Calculated properties

hybrid DFT (HSE06) predicts that Ta on Hf's site next to Y on Hf's site in HfZrO4 [Pc] (polar orthorhombic phase, Hf and Zr in alternate (001) planes, charge +1, spin 1/2, about C1 symmetry, nucleus: Zr with 7 O at 2.04 to 2.26 Å, 3.13 Å from the atom with the most spin) (remark: a lower, rearranged state exists) has a quadrupole interaction constant eQV_zz/h for zirconium-91 of 21.6 MHz, a quadrupole asymmetry parameter of 0.39, a Voronoi atomic spin population ρ of -0.008 electrons, a s contribution to the site's PAW-sphere spin magnetisation of -0.001 electrons and a d-projected spin magnetization within the atom's PAW sphere of -0.005 electrons.
rev-vdW-DF2 gives an ordered monolayer of the phosphonic acid C18H39O3P (R-PO(OH)2 → RPO3* + H2, R = octadecyl) on pristine NiAl(110) (4.33 molecules per square nanometre, with 1 in the computational cell) a tail gauche bond count of 0 per cell, an avg. no. of bonds to substrate of 4 per molecule, an average distance from the adsorbate's O to the surface Al atoms it is bonded to of 1.90 angstrom and a molecule–substrate bond length d(O–Ni) of 2.09 angstrom.
ωB97M-V/SMD//B3LYP-D4 with no outer waters gives the aqueous conversion of [Zn(NO3)3(H2O)3]⁻ (octahedral, singlet, ligand bound by 3 O) to [Zn(NO3)3(H2O)]⁻ (octahedral, singlet, ligand bound by 5 O) (balanced by liquid water; ligand, in any protonation state: nitrate) (remark: not checked against measurements) a standard Gibbs energy change at 25 °C of -7.4 kJ mol⁻¹.
r²SCAN+rVV10 predicts that the reaction Si-CH3 + CH3OH → Si-OCH3 + CH4 of one molecule with one Si-CH3 bond in hydrogenated amorphous silicon carbide (SiC:H) with 42% H (modelled as Si40C44H60) (at one 1.87 Å bond picked for a low transition state, with the attacked Si bonded to 1 H and 3 C, and the leaving C to 3 H and 1 Si at angles of 107°, 112° and 114° to the bond) (remark: this method missed its lab check on reaction energies; the glass is a bond-switching model) has an energy of reaction (referenced to the free gas and pristine glass, with the byproduct desorbed to the gas phase, negative when favorable) of -1.21 eV.
DD-PBE0 on HSE06 geometries predicts that Ti on Hf's site in HfO2 [Pca21] (charge +2, spin 1, about C1 symmetry, nucleus: Ti with 7 O at 1.91 to 2.25 Å, part of the defect, 2.25 Å from the atom with the most spin) (remark: not checked against measurements; a lower, rearranged state exists; the electron may be partly the host's own) has a CQ(⁴⁷Ti) of 32.5 MHz.
r²SCAN with a full core hole gives an O atom (neighbours Ga at 1.91 Å (which has 4 O), Ga at 1.92 Å (4 O), Ga at 1.98 Å (4 O); 2.19 Å from the defect) at an O vacancy (charge +2; the missing O was bonded to 3 Ga; nearest metals Ga at 1.8 Å, Ga at 1.8 Å, Ga at 2.3 Å, Zn at 3.3 Å and Zn at 3.4 Å) in a-GaZnO (Ga:Zn = 1:1) (remark: such values missed their lab check; a learned potential made the glass; includes a lasting rearrangement of the glass) an O K-edge NEXAFS onset shift referenced to the same atom without the defect of 0.18 eV and a defect-induced shift of the same atom's O K-edge absorption centroid of -0.35 eV.
DFT (r2SCAN) gives interstitial I in Mo [Im-3m] (most stable site, I next to 9 Mo, host Mo displaced off the lattice sites) an energy quantum of the softest of the three localised iodine vibrations with the host held fixed of 19 meV, a second-lowest of the three local vibrational mode energies of I (host atoms fixed) of 30 meV and a ħω_max of the three I modes (fixed host) of 36 meV.
rev-vdW-DF2 gives the reaction Ir(MeCp)(chd)* + O* → Ir(cyclo[C(CH2)CHCHCHCH])(chd)* + OH* on Ir(100) (chd: 1,3-cyclohexadiene) a TS C···H distance (bond cleavage) of 1.37 angstrom, a length of the forming H-O bond in the transition state of 1.29 angstrom, an absolute value of the transition-state imaginary frequency, frozen slab of 1582 cm^-1, a q_ads(TS), net Bader charge of -0.50 e and a zero-point vibrational energy correction to the forward reaction barrier of -0.15 eV.
harmonic transition-state theory on RPBE//rev-vdW-DF2 gives the reaction Al(CH3)2Cl* → Al(CH3)2* + Cl* on Al/Rh-terminated RhAl(110) precovered with 15.8 Rh per nm² (1.01 nm² cell) (remark: may be too fast, as any rise to the separated fragments isn't counted) a log10 of the reactive sticking probability at 300 °C of 0.0.
a mean-field microkinetic model on r²SCAN+rVV10//rev-vdW-DF2 (worse than guessing on published processes) predicts that thermal ALD of Cu on Cu(111) from [Cu(Me-amd)]2, then O2, then NH3 (doses: 10 Pa for 2 s then 100 Pa for 10 s then 100 Pa for 10 s, with 5 s purges, Me-amd: N,N'-dimethylacetamidinate) (remark: this model missed its lab check; the precursor already loosens a ligand as it lands; the model has no sink for the precursor's carbon, so any that stays limits growth; saturation is unsure, as dense layers rebuild the surface; unlimited, CVD-like growth from an endless supply of gas, with solid C favoured) has a net growth per cycle (GPC) of Cu at 400 °C of 240000 atoms/nm².
ωB97M-V/C-PCM//B3LYP-D4 predicts that the oxidation in water of the germanium–hydrogen bond of GeH(GeH3)2-H, a cluster representing germanium, by Cl2 (concerted oxidation with 3 additional explicit waters, etchant concentration 1 mol L⁻¹) (remark: this method missed its lab check; the change with temperature is unreliable; rough, as its top isn't a saddle; ωB97M-V's barriers for Ge and SiGe are far above those from measured etch rates) has a lg(k/s⁻¹) per bond from Eyring theory at 80 °C and c(etchant) = 1 mol/L of 5.0.
rev-vdW-DF2 predicts that decomposition of adsorbed Co(CO)2(NO) to adsorbed Co(CO)2 and adsorbed NO on Co/Si-terminated CoSi2(110) has a zero-point vibrational energy correction to the forward reaction barrier of 0.01 eV.
DFT (r2SCAN) gives interstitial H near the interface of orthorhombic HfO2(100) on amorphous Al2O3 (3.5 Å into the amorphous Al2O3 from interface 1, bonded to 1 O at charge +1, bonded to 2 Al at charge -1) (remark: one site in one model; its depth differs with its charge; the same calculation in HSE06 missed its lab check) an effective Hubbard correlation energy U of the defect at charge 0 of -2.99 eV.
r²SCAN on HSE06 geometries gives a rhenium substitutional (ReC) in cubic diamond (carbon) (+1 charge state, spin-1, nearly tetrahedral (Td)) a total spin population on the C atoms of 0.58 electrons and a total spin population on the Re atoms of 1.42 electrons.
r²SCAN on HSE06 geometries gives Mn on Ti's site in tetragonal SrTiO3 [I4/mcm] (charge -1, spin 2, about C1 symmetry, nucleus: Ti with 6 O at 1.83 to 2.04 Å, 3.91 Å from the atom with the most spin) (remark: hardly checked against measurements for such a metal; some of the distortion may be the host's own; in a test radical the isotropic part was over 25% off the all-electron value) an isotropic HFCC of titanium-47 of -1.04 MHz and an axial component of the ⁴⁷Ti hyperfine tensor, (A∥ − a_iso)/2 of -0.26 MHz.
r²SCAN+rVV10 predicts that an O atom (in O4Ru; bonded to Ru) of reacted RuO4 (turned into H2NO4Ru (with NH2 from the slab, on Si)) on amorphous Si2N2O surface bearing 1.7 NH2, 3.4 OH and 3.4 NH nm⁻² (at a coverage of 0.85/nm²) (remark: one small patch, and a learned potential made the glass; the surface is metastable, as it has a lower form; other products may be lower) has a bonded O–Ru distance of 1.66 angstrom and a height h above the top non-H atom of the adsorbate-free slab of 2.0 angstrom.
harmonic transition-state theory on optB88-vdW//rev-vdW-DF2 gives the reaction Hf(NH2)Cp2Cl* → HfCp2Cl* + NH2* on Hf/N-terminated HfN(100) (remark: the same calculation in rev-vdW-DF2 missed its lab check on barriers) a log10 kf(200 °C) in s⁻¹ of 4.6, a log10 kf(300 °C) in s⁻¹ of 6.0, a log10 kf(400 °C) in s⁻¹ of 7.0 and a log10 of the reverse rate constant in s⁻¹ at 300 °C, per site at unit coverages of 9.6.
RPBE//rev-vdW-DF2 gives RuOF4* → RuOF3* + F* on Ru(0001) with 11.8 × 10¹⁴ F atoms/cm² present beforehand (1.02 nm² surface supercell) (remark: the reactant is unbound in this method, so this means little) an intrinsic activation energy of the surface step, from the adsorbed reactant of 3.43 eV.
r²SCAN+rVV10 on rev-vdW-DF2 geometries gives an ordered monolayer of the carboxylic acid C5H10O2 (R-COOH → RCOO* + ½ H2, R = butyl) on bare θ-TaN(0001), ending in Ta (5.38 molecules per square nanometre, with 2 in the computational cell) (remark: this kind of calculation missed its lab check; such changes were mostly too negative; a carboxylate has bent over, and binds through its carbon too) a work function change upon coating of -1.84 eV.
r²SCAN+rVV10 predicts that wurtzite ZnO doped with 8.33% Cd on the cation sites ((0001)-oriented film at 0% biaxial strain, single Zn44Cd4O48 special quasirandom structure) has a cell volume per cation of 24.03 Å^3, a ratio of the c to the a lattice parameter of 1.607, an average internal structural parameter u of 0.3804 and an in-plane film stress, averaged over the two in-plane directions (tensile > 0) of 0.0 GPa.
DFT (r2SCAN) gives a Ga atom (neighbours O at 1.94, 1.94, 1.97, 2.00 and 2.26 Å; H at 1.65 Å; nearest metal Ga at 2.89 Å; 1.65 Å from the defect) at interstitial H (charge -1; as H on metal; nearest metals Ga at 1.6 Å, Ga at 1.7 Å, Ga at 2.7 Å, Ga at 3.1 Å and Ga at 3.1 Å) in a-InGaO (In:Ga = 1:5) (remark: not checked against measurements; a learned potential made the glass; usually not the lowest form at this charge; without the cell's charged background, about 0.2 eV higher per unit of positive charge; with the core hole its sign may differ) an initial-state Ga 1s binding energy relative to the average for gallium in the defect-free film of -0.21 eV and a ΔEB(Ga 1s, initial state) with respect to the same site in the defect-free cell of -0.52 eV.
PBEsol on HSE06 geometries gives gallium substituting for zirconium (GaZr) in monoclinic zirconium dioxide (charge 0, spin 1/2, about C1 symmetry, nucleus: O with 1 Ga at 2.03 Å and 2 Zr at 2.03 to 2.05 Å, 2.71 Å from the atom with the most spin) (remark: a lower, rearranged state exists) an isotropic ¹⁷O hyperfine constant A_iso of -2.06 MHz, an anisotropic part b of the ¹⁷O hyperfine interaction (A∥ = a_iso + 2b) of -8.33 MHz, a ¹⁷O CQ of -0.72 MHz and a Voronoi atomic spin population ρ of 0.051 electrons.
PBEsol on HSE06 geometries predicts that technetium substituting for titanium (TcTi) in rutile titania [No. 136] (charge 0, spin 3/2, about D2h symmetry, nucleus: Tc with 6 O at 1.99 to 2.00 Å, part of the defect and with the most spin) has a Voronoi atomic spin population ρ of 2.035 electrons.
collision-limit rate theory on PW6B95-D3(BJ)//ωB97X-D3(BJ) gives the gas-phase reaction Sc(OH)2Cl + H2O → Sc(OH)3 + HCl (remark: the same calculation in ωB97M-V missed its lab check on rates; no saddle was found, and the real rate may be far lower; a structure keeps a stray imaginary mode) a decadic logarithm of an upper limit on the reaction rate constant in cm³ per molecule per second at 100 °C in the high-pressure limit of -16.6, a decadic logarithm of an upper limit on the reaction rate constant in cm³ per molecule per second at 200 °C in the high-pressure limit of -15.0, a decadic logarithm of an upper limit on the reaction rate constant in cm³ per molecule per second at 300 °C in the high-pressure limit of -14.0 and a decadic logarithm of an upper limit on the reaction rate constant in cm³ per molecule per second at 400 °C in the high-pressure limit of -13.3.
r²SCAN+rVV10 predicts that the etch step (*O)2SiF2 + H(g) → (*O)SiHF2 + *O• (H• breaking the Si-O back bond, from the Si side; once the site has reacted with 1 HF) on amorphous SiO2 surface with a coverage of 4.1 OH/nm² (cleaving the 1.61 Å bond of one Si at the site, initially bound to F (1.57, 1.58 Å) and O (1.60, 1.61 Å), 1.45 nm² slab cell) (remark: its electronic state is in doubt; one patch of a glass that a learned potential made; one site of one small amorphous model; other bonds change too; the surface is metastable, as it has a lower form) has an interatomic distance between the newly bonded Si and H atoms in the product of 1.46 angstrom.
r²SCAN+rVV10 predicts that wurtzite ZnO with Li on 16.7% of the cation sites and Ga on 16.7% of the cation sites (stress-free, one quasi-random Zn32Li8Ga8O48 cell, lowest unconstrained path found for polarization reversal in 48 formula units) (remark: not checked against measurements) has a polarization reversal barrier of 53.6 meV per formula unit.
B2GP-PLYP-D3(BJ)//ωB97X-D3(BJ) gives the gas-phase dissociative electron attachment e⁻ + TeMe(NiPr2) → TeMe⁻ + NiPr2 (remark: not checked against measurements) a thermochemical onset at 0 K of 0.12 eV.
PBEsol on HSE06 geometries predicts that sulfur substituting for nitrogen paired with titanium substituting for aluminum (SN–TiAl) in wurtzite aluminum nitride (charge 0, spin 1, about C3v symmetry, nucleus: Al with 4 N at 1.89 to 1.93 Å, 4.35 Å from the atom with the most spin) (remark: the isotropic part lacks core polarization) has a ²⁷Al isotropic hyperfine coupling constant of -1.65 MHz and a ²⁷Al anisotropic hyperfine constant b (A∥ = a + 2b) of -0.09 MHz.
harmonic transition-state theory on RPBE//rev-vdW-DF2 predicts that *NH3 + *I → *NH2 + *HI on W(110) (remark: a lower path, on which other bonds change too, may exist) has a log10 k_fwd (s⁻¹ per site, unit coverages) at 200 °C of -8.6, a log10 k_fwd (s⁻¹ per site, unit coverages) at 300 °C of -4.9, a log10 k_fwd (s⁻¹ per site, unit coverages) at 400 °C of -2.3 and a log10 of the reverse rate constant in s⁻¹ at 300 °C, per site at unit coverages of 8.6.
r²SCAN+rVV10 on rescaled r²SCAN geometries gives one Br atom captured by the Si monovacancy in orthorhombic iridium monosilicide (IrSi) [No. 62] (Br coordinated by 6 Ir and 4 Si) (remark: not checked against measurements; the lowest interstitial has a host atom off its site, which may take a high barrier to reach; the small cell strains the interstitial, raising its energy) a vacancy trapping energy of interstitial bromine neglecting zero-point energy (positive when trapping is favorable) of 5.45 eV and an Eb(Br–vacancy) for interstitial Br (positive = bound, incl. r²SCAN ZPE) of 5.46 eV.
DD-r²SCAN gives aluminum substituting for lanthanum paired with hafnium substituting for lanthanum (AlLa–HfLa) in hexagonal lanthana [No. 164] (minimum-energy configuration at every charge state) (remark: not checked against measurements) a relaxation volume in charge state +1 with the Fermi level at the valence band maximum of -10.7 Å^3, a charge-state +1 relaxation volume, Fermi level pinned to the conduction band edge of -10.2 Å^3, a change in formation energy per unit tensile biaxial strain in the (001) plane for charge state +1 with the Fermi level at the valence band maximum of 424 meV/%, a strain sensitivity of the defect formation energy under [100] uniaxial tensile stress, signed minimum over orientations (q = +1, Fermi level at VBM) of 70 meV/% and a maximum strain derivative of the defect formation energy over orientations, uniaxial tension along [100], charge state +1, Fermi level at the VBM of 89 meV/%.
HSE06 on r²SCAN geometries gives an O atom (bonded to 3 In; 3.42 Å from the defect) at interstitial H (charge -1; as a hydroxyl; nearest metals Ga at 2.7 Å, Ga at 2.7 Å, In at 2.8 Å, In at 2.8 Å and Ga at 3.2 Å) in a-InGaO (In:Ga = 3:1) (remark: such values missed their lab check; a learned potential made the glass; metals trap two of the electrons, and in HSE06 such forms are almost never as stable as charge +1; includes a lasting rearrangement of the glass) a C_Q(¹⁷O) of 4.56 MHz.